Calculated properties

We ran r2SCAN+rVV10 on AgSbS (space group Pnma) and found that its hole mass (along b) is 0.16 m_e, its hole mass (along c) is 0.59 m_e and its hole mass (along a) is 1.2 m_e.
When C12H10Cu3N36O2 (space group No. 2) is calculated with r2SCAN+rVV10, the hole mass (at 12° from b) is 46 m_e.
When AsLi3 (space group No. 194) is calculated with DFT-r2SCAN, the hole mass (in the ab plane) is 0.73 m_e and the hole mass (along c) is 2.1 m_e.
We ran DFT-r2SCAN on Ba3O9Ru2Zn (space group No. 164) and found that its hole mass (in the ab plane) is 3.2 m_e and its hole mass (along c) is 3.6 m_e.
When Na2HPO4 (space group P21/c) is calculated with DFT-r2SCAN, the hole mass (along b) is 11 m_e, the hole mass (at 2° from the normal to the bc plane) is 14 m_e and the hole mass (at 2° from c) is 37 m_e.
We ran r2SCAN+rVV10 on CaH2S2 (space group No. 164) and found that its hole mass (in the ab plane) is 1.0 m_e and its hole mass (along c) is 2.6 m_e.
When K2O4SmTb (space group No. 10) is calculated with DFT-r2SCAN, the hole mass (along a) is 1.7 m_e, the hole mass (along b) is 1.7 m_e and the hole mass (normal to the ab plane) is 7.0 m_e.
When LiCoFeO4 (space group Imma) is calculated with r2SCAN+U, the hole mass (along b) is 1.6 m_e and the hole mass (along a) is 3.4 m_e.